Q: What does r²SCAN give for Al2TaNbO8 [P2]?
A: The median photon energy of the optical transitions is 8.892 eV.